First-principles data

Calculations on Ga2O3 [R-3c] (corundum-type structure, in shear on (0001) along [2-1-10], other stresses relaxed) with DFT (r2SCAN) yield a τ_true at shear strain γ = 15.1% of 9.81 GPa, a τ_true at shear strain γ = 15.8% of 9.74 GPa, a τ_true at shear strain γ = 16.2% of 9.61 GPa, a τ_true at shear strain γ = 16.6% of 9.22 GPa and a τ_true at shear strain γ = 17.5% of 3.16 GPa.